TS1 (Cd(OH)(H2O)2-SH + HBr, Cd–S cleavage, CdS cluster model, aq.), 3 further explicit waters, etchant at 1 mol/L, its parts already together, a path on which the metal first binds the new group; at this point: Cd-Br forms by ωB97M-V/SMD//B3LYP-D4 => Wiberg bond order between the central Cd and the leaving S 0.37, IAO charge on the central Cd atom 1.47 e, IAO partial charge of the leaving sulfur atom -0.77 e, Cd-Br Wiberg bond order (forming bond) 0.06